First-principles data

clean (111) surface of platinum, O atom (in OH; bonded to H, and to Pt of the surface; accepting an H bond from O) of reacted H2O2 (split into 2 × OH (on Pt)), areal coverage of 0.94 per square nanometer / RPBE ΔSCF on r2SCAN+rVV10 geometries (remark: other products may be lower) / core-level O 1s binding energy (from the Fermi level, calibrated to one measured line) 529.97 eV
amorphous As2Se3 network, reaction As-Se + HCl → As-Cl + H-Se of one molecule with one As-Se bond, single site chosen for a low-energy TS and product: bond length 2.43 Å, As under attack bound to 3 Se, departing Se bound to 2 As with a bond angle of 88° / r2SCAN on r2SCAN+rVV10 geometries (remark: not checked against measurements; a learned potential made the glass) / energy of the molecule beside the bond before it reacts (relative to the free gas and the empty glass) 0.24 eV
Si-Si bond scission of SiF3-SiF3 by water in aqueous solution (silicon cluster model), associative route in pure H₂O, 3 explicit waters in addition to the reactants / PBE0-D3(BJ)/SMD//B3LYP-D4 (remark: this method missed its lab check) / Gibbs energy barrier at 25 °C (largest rise from the reactants or any minimum reached first) 57.7 kJ/mol / log10 of the Eyring rate per bond in s⁻¹ (25 °C, in pure water) 2.7
HfB2 [P6/mmm], lanthanum diffusing by the vacancy mechanism, Hf sublattice, paired with V_Hf, rich limits at the elemental references or the onset of spontaneous vacancy formation, other compounds not considered / r²SCAN (remark: this method missed its lab check; may not be converged with the cell's size; diffusion in real samples may be far faster) / activation energy of diffusion with equilibrium vacancies (Hf-rich) 10.96 eV / activation energy of diffusion with equilibrium vacancies (B-rich) 7.75 eV
hydroxylated (-111) surface of monoclinic HfO2 with 2.3 terminal OH/nm² and 2.3 bridging OH/nm², band of the O-H stretch of hydrogen-bonded OH bonded to two Hf (the lower in wavenumber of 2 such; one mode per cell) at the reacting site after the step O-H* + SiCl4 → O-SiCl3* + HCl, in-plane cell area of 1.3 nm² / PBEsol (remark: not checked against measurements; the product may have lower forms) / infrared intensity (per cell, field normal to the surface) 25 km/mol
amorphous In-Ga-Zn-O (In:Ga:Zn = 2:1:3), Zn atom (bonded to 4 O at 1.97 to 2.07 Å), defect-free quenched configuration #7 / LAK on r2SCAN geometries (remark: such values missed their lab check; a learned potential made the glass) / quadrupole coupling C_Q of ⁶⁷Zn -17.5 MHz
C [Fd-3m], pair made of a substitutional aluminum impurity and a substitutional nitrogen impurity (AlC–NC), charge -1, spin 1/2, about Cs symmetry, nucleus: C with 4 C at 1.49 to 1.55 Å, 1.49 Å from the atom with the most spin, mean of 2 alike / HSE06 / principal ¹³C hyperfine value (smallest in size) -23.6 MHz / principal ¹³C hyperfine value (middle in size) -26.0 MHz / principal ¹³C hyperfine value (largest in size) -26.9 MHz / core-polarization part of the isotropic ¹³C hyperfine coupling 3.12 MHz
hydroxylated wurtzite ZnO(0001) (5.6 bridging OH/nm²), surface Zn atom (bonded to 4 O; 1.4 Å below the adsorbate-free surface's top heavy atom; one of 3 alike) beside intact adsorbed SiMe2(NMe2)2, areal coverage of 0.92 per square nanometer / r2SCAN ΔSCF on r2SCAN+rVV10 geometries (remark: its lab check passed, but had no case like this; the slab has an unscreened polarization field; the slab's own field lowers the top's lines by roughly 0.2 eV against the substrate's; a bond of the surface opens) / core-level Zn 2p3/2 binding-energy shift (relative to the substrate's own line) 0.22 eV / initial-state part of the Zn 2p3/2 shift (relative to the substrate's own line) 0.06 eV